{"compound": "monoclinic Mg2(OH)3Cl", "space_group": "#6", "method": "HSE06", "calculated band gap [eV]": 5.52}
{"compound": "MgVCl4", "space_group": "P2/m", "method": "r2SCAN+U", "calculated minimum vertical gap between the valence and conduction bands [eV]": 2.33}
{"compound": "Zr5Ta3N4", "space_group": "P4mm", "method": "r2SCAN", "D_calc [g cm⁻³]": 10.02, "decomposition energy (negative if stable) [meV per atom]": 38, "cohesive energy Ec [eV atom⁻¹]": 7.24, "density of states at the Fermi level [per eV per atom]": 0.60}
{"compound": "monoclinic HfSe2S", "space_group": "#11", "method": "HSE06", "calculated minimum vertical gap between the valence and conduction bands [eV]": 1.27}
{"compound": "cubic PuB6", "space_group": "#221", "method": "PBE", "formation enthalpy [eV atom⁻¹]": -0.40}
{"compound": "monoclinic NaBa2ThAs3", "space_group": "#9", "method": "r2SCAN+rVV10", "atomic volume [Å³/atom]": 29.9}
{"compound": "orthorhombic Cr4Sb3AsO16", "space_group": "#71", "method": "r2SCAN+U", "D_calc [g cm⁻³]": 5.97, "decomposition energy (negative if stable) [meV per atom]": 17}
{"compound": "tetragonal Rb2ZnCrF6", "space_group": "#123", "method": "PBEsol", "D_calc [g cm⁻³]": 4.71, "density of states at the Fermi level [per eV per atom]": 0.12}
{"compound": "hexagonal Mn3Cu3As2N", "space_group": "#189", "method": "r2SCAN", "formation enthalpy [eV atom⁻¹]": -0.04}
{"compound": "(POCl3)(Cl2)", "space_group": "Cm", "method": "PBE+D3", "atomic volume [Å³/atom]": 28.6}
{"compound": "rhombohedral ordered W0.5Mo0.5Cl3", "space_group": "#155", "method": "r2SCAN+U+rVV10", "highest magnetic moment on any atom [μ_B]": 2.14, "magnetization [T]": 0.00, "E(lowest non-FM order) − E(FM) [meV per magnetic atom]": -137}
{"compound": "rhombohedral Al6C3N2", "space_group": "#166", "method": "r2SCAN", "net magnetic moment μ [μB per atom]": 0.00}